{"compound": "Al3InSc2N6", "space_group": "Pmm2", "system": "P dopant on a N site (P(N)) (next to 4 Al and 2 In), 1 in 24", "method": "DFT (r2SCAN)", "unit-cell parameter a [Å]": 3.059, "cell length b [Å]": 4.479, "length of lattice vector c [Å]": 9.194, "average nearest-neighbor distance at the 6-coordinate dopant site [Å]": 2.371, "ΔV/V (per-atom volumes) [%]": 4.069}
{"compound": "Pt3Zr2S5Se5", "space_group": "P3m1", "method": "r²SCAN+D3(BJ)", "unit-cell parameter a [Å]": 3.668, "length of lattice vector c [Å]": 27.92}
{"compound": "Cu9HfMg2", "space_group": "R-3m", "system": "Li dopant on a Cu site (Li(Cu)) (site 1 of 3), 1 in 36", "method": "DFT (PBEsol)", "unit-cell parameter a [Å]": 4.859, "length of lattice vector c [Å]": 23.84, "average nearest-neighbor distance at the 6-coordinate dopant site [Å]": 2.446, "ΔV/V (per-atom volumes) [%]": 0.244}
{"compound": "TiSrO3", "space_group": "R-3c", "system": "La dopant on a Sr site (La(Sr)), 1 in 8", "method": "DFT (PBEsol)", "unit-cell parameter a [Å]": 5.510, "length of lattice vector c [Å]": 13.44, "average nearest-neighbor distance at the 12-coordinate dopant site [Å]": 2.711, "ΔV/V (per-atom volumes) [%]": 0.153}
{"compound": "ordered CdSnP1.5Sb0.5", "space_group": "C2", "method": "DFT (r2SCAN)", "unit-cell parameter a [Å]": 13.32, "cell length b [Å]": 6.061, "length of lattice vector c [Å]": 6.122, "D_calc [g/cc]": 5.086, "average nearest-neighbor distance [Å]": 2.576, "conventional unit cell angle β [deg]": 116.6}
{"compound": "MgCd7SSe7", "space_group": "P3m1", "system": "Zn substituting for Cd (site 6 of 7), 1 in 21", "method": "DFT (r2SCAN)", "unit-cell parameter a [Å]": 4.288, "length of lattice vector c [Å]": 27.95, "average nearest-neighbor distance at the 4-coordinate dopant site [Å]": 2.477, "ΔV/V (per-atom volumes) [%]": -0.988}
{"compound": "CeNaSe2", "space_group": "R-3m", "experiment": "a = 4.303, c = 20.76 Å (NaFeO2 type)", "method": "DFT (PBEsol)", "unit-cell parameter a [Å]": 4.234, "length of lattice vector c [Å]": 20.58, "D_calc [g/cc]": 5.004, "average nearest-neighbor distance [Å]": 2.961, "minimum nearest-neighbour distance [Å]": 2.934}
{"compound": "Rh6MnCr", "space_group": "P4/mmm", "system": "Cu dopant on a Mn site (Cu(Mn)), 1 in 4", "method": "DFT (PBEsol)", "unit-cell parameter a [Å]": 5.290, "length of lattice vector c [Å]": 3.734, "average nearest-neighbor distance at the 12-coordinate dopant site [Å]": 2.665, "ΔV/V (per-atom volumes) [%]": -0.188}